Simulation summary

Within DD-r2SCAN, interstitial O in InGaZnO4 (P2/m) (with its cations ordered, in its lowest form at each charge) (remark: the supercell may bias an open shell's anisotropy; not checked against measurements) is found to have a strain derivative of the defect formation energy, dE_f/dε, for biaxial tension in the (001) plane, q = +1, E_F at the VBM of 77 meV/% and a rate of change of formation energy with axial tensile strain, stress applied along [100] only, charge +1, electron chemical potential at the valence band maximum of -4 meV/%.
Ir on Si's site in alpha-quartz SiO2 (P3221) (in its lowest form at each charge) was studied in HSE (remark: the supercell may bias an open shell's anisotropy; not checked against measurements), where its strain derivative of the defect formation energy, dE_f/dε, for biaxial tension in the (001) plane, q = -1, E_F at the VBM equals 17 meV/%, its lowest slope of formation energy vs. tensile strain among defect orientations, uniaxial stress along [100], charge -1, Fermi level at the valence band maximum equals -53 meV/% and its strain coefficient of the formation energy (tension positive) for uniaxial loading along [100] with free lateral relaxation, most positive over orientations, charge -1, Fermi level at E_V equals 42 meV/%.
Chromium incorporated on the hafnium sublattice in monoclinic HfO2 (charge-state-specific ground-state geometry) was studied in DD-r2SCAN (remark: the supercell may bias an open shell's anisotropy; not checked against measurements), where its strain derivative of the defect formation energy, dE_f/dε, for biaxial tension in the (001) plane, q = -2, E_F at the VBM equals -147 meV/% and its rate of change of formation energy with axial tensile strain, stress applied along [100] only, charge -2, electron chemical potential at the valence band maximum equals -93 meV/%.
Silicon incorporated on the aluminum sublattice paired with an oxygen-site vacancy in theta-Al2O3 (C2/m) (charge-state-specific ground-state geometry) was studied in r²SCAN (remark: the supercell may bias an open shell's anisotropy; not checked against measurements), where its biaxial strain coefficient of the formation energy, (001) plane, tensile strain positive, charge state q = 0 equals 71 meV/% and its strain derivative of the defect formation energy under uniaxial tension along [100], charge state 0 equals -36 meV/%.
Within HSE, Re on Ga's site in beta-Ga2O3 (C2/m) (in its lowest form at each charge) (remark: the supercell may bias an open shell's anisotropy; not checked against measurements) is found to have a strain derivative of the defect formation energy, dE_f/dε, for biaxial tension in the (001) plane, q = +3, E_F at the VBM of -76 meV/% and a rate of change of formation energy with axial tensile strain, stress applied along [100] only, charge +3, electron chemical potential at the valence band maximum of 32 meV/%.